Crystal & Symmetry & Case & Theory & Remark & A_iso(²⁹Si) [MHz] & A_dip(²⁹Si) (A∥ = A_iso + 2A_dip) [MHz] \\
\hline
4H-SiC & P63mc & Mg on Si's site next to P on C's site, 4H polytype, charge 0, spin 1/2, on the quasi-cubic site of C and the quasi-cubic site of Si, about Cs symmetry, nucleus: Si with 4 C at 1.85 to 1.89 Å, 1.85 Å from the atom with the most spin, mean of 2 alike & DD-PBE0 on HSE06 geometries & the isotropic part lacks core polarization & 25.5 & -0.36 \\